Calculated properties

- CaPO$_{3}$ [P2$_{1}$/c, No. 14], at 300 K: r2SCAN median velocity of phonons carrying heat along the worst-conducting direction 1.9 km/s, median heat-carrier lifetime in the least thermally conductive direction 11 ps
- Ba3SrTa2O9 [P63/mmc], electrons: HSE06 + SOC S at carrier concentration 1e+18 cm⁻³ and T = 300 K -564 μV K⁻¹, S at carrier concentration 1e+19 cm⁻³ and T = 300 K -370 μV K⁻¹, S at carrier concentration 1e+20 cm⁻³ and T = 300 K -210 μV K⁻¹, S at carrier concentration 1e+21 cm⁻³ and T = 300 K -98 μV K⁻¹
- BaZnAsF [P4/nmm, No. 129]: r2SCAN elastic compliance sum S$_{11}$ + S$_{12}$ at 0 K 10.1 1/TPa, elastic compliance S$_{13}$ at 0 K -5.03 1/TPa, elastic compliance S$_{33}$ at 0 K 18.4 1/TPa
- α-Ta$_{3}$Ge: r2SCAN (remark: without LO-TO splitting) highest optical phonon frequency at Γ 279 cm⁻¹